Calculated properties

Within G0W0@ωB97X-D3(BJ)//ωB97X-D3(BJ), gaseous BH3(NMe3) (name: trihydrido(trimethylamine)boron) is found to have an electron binding energy of occupied level 7, numbered downward from the highest with degenerate levels taken together of 17.0 eV and an electron binding energy of occupied level 8, numbered downward from the highest with degenerate levels taken together of 18.4 eV.